* rhombohedral Pb4S2Te3Zn (R3m): r2SCAN+D3(BJ) (remark: doubtful: it includes the strain energy of another functional's geometry) formation energy -0.39 eV/atom
* Hg3ZnSe4 (R3m), -1% biaxial strain in the (11-20) plane: GGA-PBEsol volume 26.9 Å³/atom
* tetragonal CuGeP2 (I-42d), -1% biaxial strain in the (001) plane: DFT-LDA volume 17.9 Å³/atom
* tetragonal CsRbIn2O4 (cesium rubidium indium oxide) (I-4): MGGAC electron effective mass 0.38 m_e
* orthorhombic Zr-Cu-Au-Al compound Zr3CuAu5Al3 (Imm2): PET-OMat-S (machine-learned potential) lowest optical phonon at the zone centre (negative if imaginary) 24.03 cm⁻¹
* tetragonal ordered Ge0.5Si0.5C (P-4m2), +2.4% biaxial strain in the (001) plane: r²SCAN lattice constant a 3.232 Å, lattice constant c 4.385 Å, density 4.522 g/cm³, mean distance to the nearest neighbour 1.935 Å, shortest distance from Si to its first shell of neighbours 1.917 Å, longest distance from Si to its first shell of neighbours 1.917 Å
* orthorhombic ordered Sn0.5Si0.5O2 (Cmmm), +1.5% shear strain between [001] and [010]: r2SCANh calculated smallest direct gap 3.934 eV
* rock-salt magnesium selenide, at 3 GPa: GGA-PBEsol (remark: without LO-TO splitting) highest zone-center phonon 214 cm-1
* orthorhombic Hf2NbIrO8 (hafnium niobium iridium oxide) (Cmm2): GGA-PBEsol transverse speed of sound in a polycrystal 3.001 km/s, elastic Debye temperature 440.3 K
* tetragonal Br5MoORb2 (I4mm): HSE (remark: without LO-TO splitting) highest zone-center phonon 1020 cm-1
* SrCaAl2Si2O8F2 (C2): HSE06+BSE refractive index at 589 nm with excitons 1.751
* ZrIr2Pt (P4/mmm): PET-OMat-S (machine-learned potential) formation energy -0.85 eV/atom